Relaxed structures from a DFT study of Si on C's site at the C core of the basal 90° Shockley partial in SiC (P63mc)

They can include metastable forms and reference structures, such as a clean host or a free molecule. Learned potentials proposed many of the starting structures, and made any amorphous part.

The defect in the dipole's cell (C447Si449, charge +1, net moment 1 μB), relaxed in r2SCAN:
896
Lattice="19.5527 -20.1928 -1.5565 17.7566 20.1928 1.5522 0 0 12.3107" pbc="T T T"
C 17.573 -17.965 -0.013
Si 19.362 -17.341 -0.008
C 19.451 -15.449 -0.009
Si 15.937 -14.795 -0.009
Si 21.238 -14.821 -0.01
C 15.97 -12.905 -0.009
C 21.282 -12.92 -0.011
Si 14.206 -12.276 -0.009
Si 19.511 -12.287 -0.01
Si 24.851 -12.308 -0.017
C 14.207 -10.402 -0.01
C 19.522 -10.396 -0.01
C 24.866 -10.399 -0.012
Si 12.432 -9.794 -0.011
Si 17.745 -9.766 -0.009
Si 23.084 -9.755 -0.01
Si 28.433 -9.761 -0.014
C 12.418 -7.919 -0.017
C 17.725 -7.874 -0.008
C 23.078 -7.845 -0.008
C 28.442 -7.833 -0.007
Si 8.884 -7.347 -0.026
Si 14.18 -7.288 -0.01
Si 19.494 -7.242 -0.008
Si 24.859 -7.198 -0.007
Si 30.234 -7.206 -0.015
C 8.893 -5.484 -0.05
C 14.142 -5.411 -0.008
C 19.442 -5.352 -0.006
C 24.831 -5.286 -0.002
C 30.259 -5.29 -0.019
Si 10.655 -4.884 -0.017
Si 5.398 -4.813 -0.024
Si 15.889 -4.754 -0.007
Si 21.208 -4.706 -0.008
Si 32.078 -4.69 -0.01
Si 26.62 -4.618 0.033
C 10.669 -3.047 -0.015
C 5.472 -2.929 -0.028
C 15.795 -2.863 -0.001
C 21.094 -2.811 -0.01
C 32.16 -2.784 -0.015
Si 14.02 -2.266 -0.003
Si 3.763 -2.236 -0.001
Si 19.277 -2.199 -0.005
Si 24.645 -2.115 0.013
Si 30.372 -2.108 -0.027
C 13.847 -0.377 0.011
C 3.977 -0.339 0.031
C 19.067 -0.313 -0.002
C 35.998 -0.304 -0.006
Si 12.085 0.213 0.025
C 26.565 -2.684 0.093
Si 5.801 0.259 0.059
Si 27.17 0.539 0.372
Si 9.613 0.269 0.892
C 8.068 -2.965 1.38
Si 25.08 0.536 1.405
C 8.976 2.105 1.405
C 20.223 -17.98 1.534
Si 22.028 -17.36 1.538
C 22.115 -15.465 1.531
C 16.804 -15.432 1.528
Si 18.58 -14.807 1.528
Si 23.913 -14.847 1.524
C 13.325 -12.882 1.53
C 18.622 -12.912 1.528
C 23.952 -12.938 1.524
Si 16.856 -12.282 1.528
Si 22.176 -12.293 1.527
C 11.55 -10.409 1.529
C 16.862 -10.398 1.529
C 22.192 -10.394 1.529
C 27.54 -10.41 1.525
Si 9.774 -9.807 1.527
Si 15.087 -9.779 1.53
Si 20.409 -9.761 1.53
Si 25.76 -9.753 1.527
C 9.768 -7.938 1.517
C 15.068 -7.895 1.529
C 20.394 -7.862 1.531
C 25.763 -7.832 1.531
Si 11.538 -7.334 1.526
Si 16.83 -7.259 1.531
Si 22.17 -7.225 1.531
Si 27.549 -7.188 1.536
C 11.522 -5.471 1.526
C 6.257 -5.44 1.521
C 16.78 -5.373 1.534
C 22.123 -5.331 1.533
C 27.557 -5.268 1.548
Si 8.027 -4.87 1.468
Si 13.259 -4.795 1.529
Si 18.536 -4.727 1.533
Si 23.896 -4.676 1.535
Si 29.384 -4.656 1.534
C 2.881 -2.867 1.542
C 13.19 -2.903 1.536
C 18.423 -2.834 1.535
C 23.78 -2.781 1.537
C 29.453 -2.759 1.535
Si 6.312 -2.357 1.516
Si 11.428 -2.321 1.513
Si 16.626 -2.219 1.542
Si 21.945 -2.175 1.534
Si 33.111 -2.174 1.529
C 11.232 -0.43 1.54
C 21.699 -0.292 1.531
C 33.353 -0.281 1.502
Si 19.902 0.329 1.541
Si 35.151 0.336 1.525
Si 29.923 0.395 1.526
C 14.386 2.173 1.549
C 19.729 2.221 1.542
Si 5.163 2.804 1.544
Si 10.77 2.765 1.523
Si 16.161 2.821 1.545
Si 21.473 2.866 1.541
Si 31.854 2.894 1.545
C 5.242 4.699 1.538
C 10.69 4.66 1.532
C 16.07 4.711 1.543
C 21.398 4.751 1.547
C 31.919 4.78 1.545
Si 7.05 5.308 1.513
Si 12.475 5.318 1.54
Si 17.841 5.356 1.544
C 7.076 7.227 1.53
C 12.444 7.225 1.542
C 17.799 7.251 1.545
C 28.426 7.324 1.545
Si 10.655 7.854 1.539
Si 16.014 7.87 1.544
Si 21.343 7.889 1.547
C 10.658 9.77 1.543
C 16.007 9.764 1.546
C 21.329 9.769 1.546
C 26.644 9.781 1.543
Si 14.229 10.402 1.545
Si 19.557 10.396 1.546
Si 24.868 10.386 1.544
C 14.25 12.308 1.548
C 19.571 12.288 1.547
C 24.868 12.259 1.54
Si 16.038 12.929 1.548
Si 21.344 12.899 1.544
C 21.384 14.782 1.545
Si 27.661 -2.093 1.609
C 1.321 -0.317 1.55
C 16.408 -0.333 1.559
Si 3.116 0.304 1.56
Si 14.594 0.281 1.582
C 3.34 2.194 1.551
C 30.08 2.289 1.56
C 24.911 2.388 1.553
Si 26.662 2.993 1.604
C 26.665 4.849 1.576
Si 23.148 5.406 1.553
Si 28.425 5.459 1.55
C 23.119 7.286 1.55
Si 26.651 7.917 1.551
C 16.092 14.823 1.551
Si 17.886 15.449 1.551
C 17.997 17.346 1.555
Si 16.247 17.994 1.553
C 6.452 -0.494 1.65
C 28.154 -0.239 1.739
Si 8.153 -0.427 2.296
C 8.886 -5.468 3.031
Si 8.88 -2.547 3.001
Si 24.686 -2.119 3.046
C 24.414 -0.236 3.002
C 30.816 -0.249 3.016
Si 22.56 0.361 3.05
Si 7.932 2.713 2.995
C 7.952 4.634 3.031
C 17.568 -17.964 3.067
Si 19.357 -17.339 3.071
C 19.448 -15.447 3.068
Si 15.947 -14.782 3.068
Si 21.235 -14.82 3.067
C 15.976 -12.897 3.069
C 21.281 -12.919 3.066
Si 14.209 -12.278 3.07
Si 19.509 -12.287 3.068
Si 24.853 -12.309 3.06
C 14.208 -10.405 3.069
C 19.521 -10.396 3.069
C 24.867 -10.399 3.066
Si 12.435 -9.798 3.068
Si 17.743 -9.768 3.069
Si 23.085 -9.755 3.067
Si 28.433 -9.759 3.066
C 12.422 -7.928 3.063
C 17.723 -7.875 3.07
C 23.078 -7.845 3.069
C 28.442 -7.831 3.076
Si 8.885 -7.343 3.051
Si 14.18 -7.288 3.066
Si 19.493 -7.242 3.07
Si 24.86 -7.199 3.07
Si 30.234 -7.206 3.077
C 14.141 -5.409 3.067
C 19.44 -5.353 3.072
C 24.834 -5.289 3.071
C 30.261 -5.29 3.086
Si 10.652 -4.87 3.057
Si 5.402 -4.817 3.075
Si 15.884 -4.749 3.072
Si 21.205 -4.708 3.071
Si 32.085 -4.698 3.076
Si 26.623 -4.62 3.077
C 10.636 -2.977 3.061
C 5.488 -2.934 3.083
C 15.781 -2.855 3.078
C 21.087 -2.816 3.072
C 32.179 -2.803 3.08
C 26.573 -2.688 3.08
Si 13.994 -2.252 3.085
Si 3.763 -2.245 3.089
Si 19.273 -2.199 3.075
Si 30.41 -2.112 3.072
C 13.705 -0.37 3.136
C 3.915 -0.346 3.125
C 19.055 -0.315 3.073
C 35.988 -0.302 3.077
Si 0.485 0.322 3.095
Si 17.26 0.311 3.086
Si 32.557 0.361 3.053
C 6.05 2.135 3.074
C 11.659 2.118 3.091
C 17.075 2.204 3.081
C 22.357 2.248 3.082
C 32.706 2.255 3.078
C 27.525 2.379 3.15
Si 13.461 2.782 3.091
Si 18.831 2.844 3.079
Si 24.072 2.931 3.103
Si 34.479 2.871 3.078
Si 29.275 3 3.095
C 13.379 4.679 3.081
C 18.743 4.731 3.082
C 24.031 4.803 3.103
C 29.299 4.853 3.085
Si 9.759 5.28 3.068
Si 15.161 5.335 3.083
Si 20.503 5.375 3.084
Si 25.783 5.446 3.109
Si 31.069 5.436 3.084
C 9.757 7.206 3.077
C 15.123 7.238 3.083
C 20.464 7.264 3.085
C 25.77 7.314 3.094
Si 7.977 7.864 3.072
Si 13.335 7.862 3.083
Si 18.684 7.879 3.083
Si 23.994 7.906 3.088
Si 29.31 7.918 3.085
C 13.332 9.766 3.084
C 18.672 9.766 3.084
C 23.984 9.775 3.083
Si 11.553 10.419 3.083
Si 16.898 10.399 3.084
Si 22.212 10.393 3.084
C 11.568 12.342 3.087
C 16.918 12.297 3.086
C 22.219 12.277 3.083
Si 18.697 12.918 3.086
Si 23.991 12.872 3.078
Si 13.365 12.951 3.086
C 18.75 14.809 3.089
C 13.409 14.85 3.087
Si 20.532 15.429 3.087
Si 15.218 15.466 3.089
C 15.323 17.365 3.09
Si 18.898 17.979 3.095
Si 11.826 0.221 3.17
Si 5.678 0.262 3.156
Si 27.874 0.565 3.444
Si 8.335 0.292 4.484
Si 29.966 0.541 4.474
C 20.22 -17.977 4.609
Si 22.024 -17.353 4.613
C 22.113 -15.46 4.605
C 16.801 -15.434 4.607
Si 18.579 -14.808 4.608
Si 23.912 -14.842 4.6
C 13.322 -12.889 4.609
C 18.622 -12.912 4.607
C 23.951 -12.935 4.6
Si 16.856 -12.281 4.608
Si 22.175 -12.292 4.604
C 11.551 -10.41 4.607
C 16.861 -10.398 4.609
C 22.191 -10.393 4.606
C 27.539 -10.409 4.602
Si 9.775 -9.81 4.603
Si 15.087 -9.777 4.608
Si 20.41 -9.76 4.607
Si 25.76 -9.751 4.605
C 9.768 -7.943 4.59
C 15.066 -7.892 4.607
C 20.396 -7.86 4.608
C 25.762 -7.83 4.609
Si 11.537 -7.335 4.598
Si 16.829 -7.258 4.608
Si 22.173 -7.222 4.608
Si 27.544 -7.178 4.615
C 6.254 -5.466 4.605
C 11.52 -5.47 4.595
C 16.778 -5.372 4.611
C 22.129 -5.325 4.609
C 27.535 -5.244 4.627
Si 8.018 -4.901 4.587
Si 13.262 -4.804 4.609
Si 18.534 -4.727 4.611
Si 23.907 -4.668 4.608
Si 29.338 -4.605 4.611
C 8.055 -3.037 4.552
C 2.88 -2.866 4.627
C 13.197 -2.92 4.618
C 18.42 -2.834 4.613
C 23.814 -2.766 4.6
C 29.336 -2.631 4.607
Si 11.437 -2.371 4.644
Si 6.37 -2.303 4.619
Si 16.623 -2.218 4.617
Si 21.957 -2.172 4.603
Si 33.122 -2.175 4.611
C 1.333 -0.316 4.648
C 16.414 -0.332 4.621
C 21.7 -0.292 4.58
C 33.353 -0.282 4.608
Si 14.606 0.285 4.637
Si 19.902 0.329 4.601
Si 35.148 0.338 4.619
Si 25.121 0.388 4.601
C 8.797 2.131 4.554
C 3.355 2.192 4.639
C 14.402 2.178 4.622
C 19.724 2.221 4.616
C 24.958 2.286 4.634
C 30.138 2.392 4.623
Si 10.695 2.7 4.614
Si 5.187 2.793 4.637
Si 16.168 2.825 4.62
Si 21.466 2.867 4.618
Si 31.888 2.937 4.619
C 10.658 4.625 4.614
C 5.251 4.692 4.62
C 16.075 4.714 4.62
C 21.395 4.753 4.622
C 31.939 4.809 4.62
Si 7.058 5.299 4.594
Si 12.457 5.3 4.618
Si 17.844 5.357 4.621
Si 23.142 5.418 4.629
Si 28.425 5.448 4.633
C 7.079 7.223 4.607
C 12.437 7.217 4.619
C 17.8 7.252 4.622
C 23.115 7.294 4.627
C 28.426 7.318 4.626
Si 10.653 7.856 4.616
Si 16.015 7.871 4.621
Si 21.34 7.892 4.624
Si 26.652 7.915 4.629
C 10.658 9.772 4.62
C 16.007 9.765 4.623
C 21.328 9.77 4.622
C 26.644 9.778 4.62
Si 14.23 10.405 4.622
Si 19.556 10.397 4.623
Si 24.869 10.385 4.621
C 14.25 12.311 4.625
C 19.57 12.288 4.624
C 24.869 12.261 4.616
Si 16.038 12.93 4.625
Si 21.344 12.898 4.624
C 16.092 14.824 4.627
C 21.386 14.782 4.625
Si 17.886 15.451 4.629
C 17.996 17.349 4.634
Si 16.244 17.994 4.631
Si 27.381 -2.064 4.675
C 6.569 -0.399 4.684
Si 3.139 0.304 4.678
Si 26.668 2.974 4.677
C 26.662 4.836 4.651
C 11.024 -0.542 4.837
C 26.894 -0.232 4.801
C 9.494 -0.563 5.579
Si 8.983 -2.394 6.013
C 17.571 -17.964 6.142
Si 19.359 -17.338 6.146
C 19.45 -15.446 6.146
Si 15.936 -14.795 6.146
Si 21.236 -14.818 6.145
C 15.97 -12.905 6.146
C 21.281 -12.918 6.144
Si 14.206 -12.277 6.146
Si 19.51 -12.286 6.145
Si 24.849 -12.303 6.138
C 14.207 -10.403 6.146
C 19.521 -10.395 6.146
C 24.865 -10.395 6.143
Si 12.432 -9.795 6.147
Si 17.744 -9.766 6.146
Si 23.083 -9.753 6.145
Si 28.433 -9.759 6.142
C 12.417 -7.921 6.144
C 17.724 -7.874 6.147
C 23.077 -7.844 6.147
C 28.442 -7.832 6.148
Si 8.887 -7.364 6.132
Si 14.178 -7.287 6.147
Si 19.494 -7.241 6.147
Si 24.859 -7.197 6.149
Si 30.234 -7.206 6.14
C 8.897 -5.514 6.111
C 19.442 -5.351 6.148
C 30.259 -5.289 6.136
Si 10.653 -4.897 6.146
Si 5.402 -4.816 6.143
Si 21.207 -4.706 6.147
Si 32.078 -4.69 6.145
C 5.485 -2.926 6.141
C 21.093 -2.811 6.144
C 32.159 -2.784 6.14
Si 19.277 -2.198 6.149
Si 30.371 -2.108 6.128
C 24.236 -0.261 6.105
C 30.636 -0.216 6.08
Si 22.495 0.352 6.129
Si 32.488 0.371 6.125
C 11.695 2.121 6.145
Si 7.945 2.756 6.128
C 7.953 4.663 6.139
Si 7.977 7.867 6.15
C 14.139 -5.409 6.151
C 24.831 -5.286 6.154
Si 15.885 -4.751 6.151
Si 26.62 -4.618 6.188
C 10.661 -3.063 6.155
C 15.786 -2.859 6.157
C 26.565 -2.684 6.248
Si 14.006 -2.256 6.161
Si 3.779 -2.238 6.169
Si 24.646 -2.115 6.168
C 13.795 -0.368 6.179
C 4.035 -0.343 6.226
C 19.066 -0.312 6.15
C 35.997 -0.304 6.153
Si 12.003 0.228 6.221
Si 0.479 0.325 6.172
Si 17.256 0.311 6.161
C 6.092 2.146 6.189
C 17.074 2.204 6.161
C 22.348 2.247 6.152
C 32.693 2.257 6.156
C 27.514 2.356 6.229
Si 13.475 2.796 6.154
Si 18.831 2.842 6.158
Si 24.067 2.936 6.156
Si 29.266 2.948 6.177
Si 34.474 2.869 6.159
C 13.385 4.688 6.157
C 18.744 4.73 6.16
C 24.029 4.805 6.161
C 29.292 4.821 6.171
Si 9.76 5.292 6.15
Si 15.165 5.34 6.158
Si 20.504 5.374 6.162
Si 25.783 5.444 6.183
Si 31.062 5.425 6.162
C 9.759 7.214 6.155
C 15.125 7.24 6.16
C 20.464 7.264 6.163
C 25.77 7.313 6.17
Si 13.336 7.861 6.158
Si 18.684 7.879 6.162
Si 23.994 7.904 6.166
Si 29.311 7.919 6.163
C 13.334 9.765 6.16
C 18.672 9.766 6.162
C 23.984 9.773 6.16
Si 11.555 10.415 6.161
Si 16.898 10.399 6.162
Si 22.21 10.389 6.162
C 11.574 12.331 6.165
C 16.917 12.298 6.164
C 22.215 12.27 6.161
Si 13.367 12.948 6.166
Si 18.697 12.918 6.164
Si 23.988 12.859 6.159
C 13.415 14.847 6.169
C 18.749 14.809 6.166
Si 20.531 15.429 6.168
Si 15.22 15.465 6.168
C 15.329 17.363 6.171
Si 18.899 17.98 6.179
Si 5.902 0.249 6.285
Si 27.169 0.539 6.528
Si 9.43 0.212 7.392
C 8.069 -3.032 7.538
Si 8.029 -4.883 7.627
Si 25.08 0.536 7.56
C 8.973 2.103 7.585
C 20.219 -17.978 7.686
Si 22.024 -17.354 7.688
C 22.112 -15.461 7.684
C 16.803 -15.432 7.684
Si 18.58 -14.806 7.684
Si 23.91 -14.843 7.677
C 13.326 -12.882 7.686
C 18.622 -12.911 7.684
C 23.951 -12.935 7.678
Si 16.856 -12.282 7.684
Si 22.175 -12.292 7.682
C 11.551 -10.411 7.686
C 16.862 -10.399 7.684
C 22.191 -10.393 7.684
C 27.54 -10.407 7.681
Si 9.775 -9.81 7.685
Si 15.087 -9.779 7.685
Si 20.409 -9.761 7.685
Si 25.76 -9.752 7.682
C 9.769 -7.944 7.677
C 15.068 -7.896 7.684
C 20.394 -7.862 7.686
C 25.763 -7.831 7.687
Si 11.535 -7.33 7.688
Si 16.83 -7.259 7.686
Si 22.17 -7.225 7.686
Si 27.549 -7.187 7.692
C 6.256 -5.456 7.677
C 11.516 -5.467 7.692
C 16.781 -5.373 7.688
C 22.123 -5.331 7.688
C 27.557 -5.268 7.704
Si 13.252 -4.792 7.688
Si 18.536 -4.727 7.687
Si 23.896 -4.675 7.69
Si 29.384 -4.656 7.69
C 2.882 -2.871 7.698
C 13.18 -2.899 7.698
C 18.425 -2.834 7.689
C 23.78 -2.781 7.692
C 29.453 -2.759 7.69
Si 6.367 -2.36 7.686
Si 11.412 -2.314 7.688
Si 16.628 -2.218 7.694
Si 21.946 -2.174 7.688
Si 33.11 -2.174 7.683
C 1.331 -0.316 7.707
C 16.411 -0.332 7.707
C 21.699 -0.292 7.685
C 33.35 -0.281 7.656
Si 3.134 0.306 7.724
Si 14.597 0.285 7.728
Si 19.904 0.329 7.693
Si 35.146 0.337 7.679
Si 29.922 0.395 7.681
C 3.342 2.197 7.707
C 14.392 2.178 7.703
C 19.729 2.221 7.696
C 30.08 2.289 7.715
C 24.911 2.388 7.708
Si 5.168 2.804 7.703
Si 10.761 2.765 7.675
Si 16.163 2.824 7.699
Si 21.473 2.867 7.696
Si 31.854 2.894 7.701
C 5.243 4.703 7.694
C 10.69 4.663 7.689
C 16.072 4.713 7.698
C 21.398 4.752 7.702
C 26.665 4.849 7.731
C 31.919 4.78 7.7
Si 7.048 5.323 7.672
Si 12.474 5.32 7.696
Si 17.842 5.357 7.699
Si 23.149 5.405 7.708
Si 28.426 5.458 7.706
C 7.074 7.238 7.687
C 12.445 7.228 7.697
C 17.8 7.252 7.7
C 23.12 7.285 7.705
C 28.426 7.324 7.701
Si 10.656 7.857 7.696
Si 16.015 7.871 7.7
Si 21.343 7.888 7.702
Si 26.652 7.916 7.707
C 10.658 9.773 7.699
C 16.007 9.765 7.701
C 21.329 9.767 7.701
C 26.645 9.779 7.698
Si 14.229 10.402 7.701
Si 19.557 10.396 7.701
Si 24.868 10.381 7.7
C 14.25 12.308 7.704
C 19.571 12.287 7.702
C 24.867 12.251 7.696
Si 16.038 12.929 7.704
Si 21.344 12.897 7.701
C 16.092 14.823 7.706
C 21.386 14.781 7.702
Si 17.885 15.449 7.707
C 17.996 17.345 7.713
Si 16.246 17.994 7.71
Si 27.661 -2.092 7.764
C 11.18 -0.422 7.75
Si 26.662 2.993 7.759
C 6.737 -0.522 7.903
C 28.153 -0.239 7.895
C 8.262 -0.523 8.614
Si 8.811 -2.354 9.072
Si 7.933 2.734 9.131
C 17.568 -17.964 9.222
Si 19.357 -17.339 9.224
C 19.448 -15.447 9.223
Si 15.947 -14.782 9.224
Si 21.235 -14.819 9.222
C 15.977 -12.897 9.224
C 21.28 -12.919 9.222
Si 14.208 -12.278 9.226
Si 19.509 -12.287 9.223
Si 24.852 -12.308 9.216
C 14.208 -10.405 9.225
C 19.521 -10.396 9.224
C 24.867 -10.398 9.221
Si 12.435 -9.797 9.224
Si 17.744 -9.768 9.224
Si 23.084 -9.755 9.223
Si 28.433 -9.759 9.222
C 12.423 -7.927 9.22
C 17.724 -7.876 9.224
C 23.078 -7.845 9.225
C 28.442 -7.831 9.232
Si 8.884 -7.341 9.209
Si 14.181 -7.289 9.221
Si 19.494 -7.242 9.225
Si 24.86 -7.199 9.225
Si 30.234 -7.206 9.233
C 8.881 -5.477 9.188
C 14.143 -5.412 9.22
C 19.441 -5.353 9.226
C 24.834 -5.289 9.226
C 30.261 -5.29 9.241
Si 5.405 -4.818 9.224
Si 10.623 -4.835 9.209
Si 15.886 -4.75 9.226
Si 21.206 -4.708 9.226
Si 32.085 -4.698 9.231
Si 26.623 -4.62 9.233
C 5.491 -2.938 9.231
C 10.579 -2.939 9.213
C 15.789 -2.856 9.23
C 21.088 -2.816 9.226
C 32.178 -2.803 9.235
C 26.573 -2.688 9.236
Si 14.006 -2.251 9.236
Si 3.775 -2.248 9.236
Si 19.276 -2.2 9.228
Si 24.686 -2.119 9.201
Si 30.409 -2.112 9.227
C 19.06 -0.315 9.225
C 35.984 -0.302 9.228
C 24.413 -0.236 9.157
C 30.814 -0.249 9.172
Si 0.479 0.324 9.242
Si 17.267 0.311 9.235
Si 22.559 0.361 9.205
Si 32.556 0.361 9.209
C 6.06 2.134 9.222
C 11.675 2.119 9.239
C 17.077 2.204 9.235
C 22.356 2.248 9.237
C 32.706 2.255 9.233
Si 13.466 2.787 9.242
Si 18.832 2.845 9.234
Si 34.478 2.872 9.233
C 7.949 4.65 9.185
C 13.382 4.683 9.236
C 18.744 4.732 9.237
C 29.299 4.852 9.24
Si 9.758 5.284 9.222
Si 15.163 5.337 9.238
Si 20.504 5.375 9.239
Si 31.069 5.436 9.239
C 9.757 7.209 9.232
C 15.124 7.239 9.239
C 20.464 7.264 9.24
C 25.77 7.314 9.25
Si 7.977 7.868 9.228
Si 13.335 7.862 9.239
Si 18.685 7.879 9.239
Si 23.994 7.904 9.244
Si 29.311 7.917 9.241
C 13.332 9.767 9.24
C 18.672 9.766 9.24
C 23.984 9.772 9.239
Si 11.553 10.42 9.239
Si 16.898 10.399 9.24
Si 22.211 10.39 9.239
C 11.568 12.342 9.242
C 16.917 12.297 9.242
C 22.217 12.271 9.239
Si 18.697 12.917 9.242
Si 23.989 12.866 9.234
Si 13.365 12.951 9.241
C 18.75 14.807 9.244
C 13.409 14.85 9.242
Si 20.533 15.427 9.243
Si 15.217 15.466 9.244
C 15.32 17.364 9.245
C 13.741 -0.367 9.281
C 3.961 -0.348 9.262
Si 5.754 0.243 9.294
Si 11.884 0.22 9.318
C 27.525 2.378 9.305
Si 24.072 2.931 9.258
Si 29.275 2.999 9.25
C 24.031 4.803 9.258
Si 25.783 5.446 9.265
Si 18.901 17.979 9.251
Si 27.874 0.565 9.6
Si 8.334 0.229 10.403
Si 29.966 0.541 10.63
C 9.767 -7.938 10.749
Si 11.534 -7.324 10.749
C 11.515 -5.457 10.742
Si 8.021 -4.86 10.72
C 8.059 -2.993 10.668
C 21.7 -0.293 10.735
C 8.784 2.091 10.658
Si 10.689 2.688 10.746
Si 7.056 5.301 10.745
C 20.221 -17.978 10.762
Si 22.024 -17.356 10.763
C 22.114 -15.462 10.76
C 16.801 -15.434 10.763
Si 18.58 -14.809 10.764
Si 23.912 -14.844 10.753
C 13.322 -12.888 10.764
C 18.622 -12.913 10.763
C 23.951 -12.936 10.755
Si 16.856 -12.282 10.764
Si 22.176 -12.293 10.76
C 11.55 -10.409 10.762
C 16.862 -10.398 10.764
C 22.191 -10.394 10.762
C 27.539 -10.411 10.758
Si 9.774 -9.806 10.76
Si 15.087 -9.777 10.763
Si 20.41 -9.76 10.763
Si 25.76 -9.753 10.761
C 15.068 -7.893 10.762
C 20.396 -7.86 10.764
C 25.762 -7.83 10.765
Si 16.831 -7.259 10.763
Si 22.173 -7.223 10.764
Si 27.544 -7.178 10.77
C 6.259 -5.457 10.757
C 16.781 -5.374 10.764
C 22.13 -5.325 10.765
C 27.535 -5.245 10.783
Si 13.264 -4.807 10.759
Si 18.536 -4.728 10.766
Si 23.907 -4.668 10.764
Si 29.338 -4.605 10.766
C 2.876 -2.868 10.771
C 13.21 -2.929 10.763
C 18.425 -2.835 10.767
C 23.814 -2.766 10.755
C 29.335 -2.631 10.762
Si 11.454 -2.378 10.764
Si 6.371 -2.295 10.764
Si 16.632 -2.22 10.769
Si 21.957 -2.172 10.759
Si 33.121 -2.175 10.766
Si 27.38 -2.064 10.831
C 6.593 -0.399 10.843
C 1.327 -0.316 10.784
C 16.434 -0.333 10.772
C 33.352 -0.282 10.763
Si 3.129 0.304 10.799
Si 14.638 0.286 10.779
Si 19.901 0.328 10.756
Si 35.147 0.338 10.772
Si 25.12 0.388 10.757
C 3.349 2.193 10.783
C 14.408 2.178 10.776
C 19.724 2.221 10.772
C 24.958 2.286 10.79
C 30.138 2.392 10.779
Si 5.181 2.795 10.775
Si 16.172 2.826 10.775
Si 21.466 2.866 10.773
Si 31.888 2.937 10.775
Si 26.668 2.974 10.833
C 10.655 4.618 10.766
C 5.248 4.694 10.77
C 16.076 4.714 10.775
C 21.395 4.753 10.778
C 26.662 4.835 10.807
C 31.939 4.809 10.776
Si 12.456 5.297 10.771
Si 17.845 5.358 10.776
Si 23.142 5.418 10.785
Si 28.425 5.448 10.789
C 7.078 7.224 10.763
C 12.436 7.214 10.775
C 17.801 7.252 10.778
C 23.115 7.293 10.783
C 28.426 7.317 10.782
Si 10.653 7.855 10.772
Si 16.016 7.871 10.777
Si 21.34 7.891 10.78
Si 26.652 7.915 10.786
C 10.657 9.771 10.776
C 16.007 9.765 10.778
C 21.328 9.769 10.779
C 26.645 9.777 10.777
Si 14.23 10.404 10.778
Si 19.556 10.397 10.779
Si 24.869 10.385 10.777
C 14.25 12.311 10.78
C 19.57 12.287 10.78
C 24.869 12.257 10.772
Si 16.038 12.93 10.78
Si 21.344 12.897 10.778
C 16.091 14.824 10.782
C 21.386 14.78 10.779
Si 17.884 15.45 10.783
C 17.993 17.348 10.786
Si 16.242 17.994 10.784
C 11.123 -0.541 10.922
C 26.894 -0.232 10.956
C 9.607 -0.537 11.495
Si 9.007 -2.35 12.112
C 30.637 -0.216 12.236
Si 7.925 2.727 12.236
C 24.236 -0.261 12.261
Si 0.479 0.323 12.319
Si 17.258 0.31 12.32
Si 22.494 0.351 12.286
Si 32.489 0.371 12.281
C 6.068 2.143 12.331
C 11.69 2.106 12.293
C 17.073 2.203 12.318
C 22.347 2.247 12.308
C 32.694 2.257 12.312
Si 13.478 2.793 12.306
Si 18.831 2.842 12.315
Si 24.067 2.935 12.312
Si 29.266 2.948 12.333
Si 34.475 2.868 12.315
C 7.95 4.643 12.285
C 13.383 4.684 12.311
C 18.743 4.73 12.316
C 24.028 4.805 12.317
C 29.292 4.821 12.326
Si 9.757 5.281 12.3
Si 15.165 5.338 12.312
Si 20.503 5.374 12.318
Si 25.783 5.444 12.339
Si 31.062 5.425 12.317
C 9.757 7.207 12.309
C 15.124 7.239 12.315
C 20.464 7.264 12.319
C 25.77 7.312 12.326
Si 7.977 7.864 12.305
Si 13.335 7.86 12.312
Si 18.684 7.879 12.317
Si 23.994 7.905 12.322
Si 29.31 7.92 12.318
C 13.334 9.764 12.315
C 18.672 9.766 12.318
C 23.984 9.774 12.317
Si 11.555 10.414 12.316
Si 16.898 10.399 12.318
Si 22.211 10.391 12.317
C 11.574 12.33 12.32
C 16.917 12.297 12.319
C 22.218 12.273 12.316
Si 13.367 12.948 12.321
Si 18.696 12.918 12.319
Si 23.991 12.867 12.311
C 13.415 14.847 12.324
C 18.748 14.808 12.321
Si 20.53 15.428 12.318
Si 15.22 15.465 12.323
C 15.329 17.363 12.325
Si 18.896 17.98 12.326
C 27.514 2.355 12.384
